compound & space group & case & functional & softest optical mode frequency at q = 0 (negative if unstable) [cm-1] \\
\hline
CdO2Zn & R3m & +2% biaxial strain in the (0001) plane, other dimensions held & GGA-PBE & 66.07 \\
Ir2Sn2Tl & P-3m1 & - & GGA-PBEsol & 64.62 \\